| Compound | Space group | System | Functional | Remark | Surface energy [J m⁻²] |
|---|---|---|---|---|---|
| TiNb2B2 | P4/mbm | (101) surface, 11.5 Å film | mBEEF | doubtful: it includes the strain energy of another functional's geometry | 3.17 |
| ordered Zr0.5Ti0.5O2 | I41md | (110) facet, 7.1-Å-thick slab | MACE-MPA-0 (machine-learned potential) | - | 0.79 |
| Ti5Ni3 | P4/mmm | (110) facet, 6.3-Å-thick slab | hybrid DFT (HSE06) | doubtful: it includes the strain energy of another functional's geometry | 2.00 |
| Au2In2Bi | Cmc21 | (100) facet, 8.6-Å-thick slab | HISS | doubtful: it includes the strain energy of another functional's geometry | 0.59 |
| Ag2SnSe3 | Fdd2 | (010) facet, 12.8-Å-thick slab | DFT (r2SCAN) | doubtful: it includes the strain energy of another functional's geometry | 0.32 |
| B1 CeSb | - | (001) facet, 6.3-Å-thick slab | optPBE-vdW | doubtful: it includes the strain energy of another functional's geometry | 0.65 |
| La2FeSnO6 | R-3 | (11-20) surface, 11.6 Å film | PET-OMat-S (machine-learned potential) | not the ground state | 0.80 |
| TaAu5 | Amm2 | (010) surface, 7.0 Å film | DFT (r2SCAN) | - | 1.19 |
| Mg2Zn3Al2 | C2/m | (100) facet, 9.1-Å-thick slab | DFT (r2SCAN) | - | 0.69 |
| BaMnFeAs2 | I-4m2 | (100) facet, 5.9-Å-thick slab | HSE03 | doubtful: it includes the strain energy of another functional's geometry | 0.98 |
| Sc3TaNb2C6 | C2/m | (010) facet, 9.5-Å-thick slab | rev-vdW-DF2 | doubtful: it includes the strain energy of another functional's geometry | 3.25 |
| CoAu2Zn5 | I4/mmm | (100) surface, 9.8 Å film | DFT (r2SCAN) | - | 1.26 |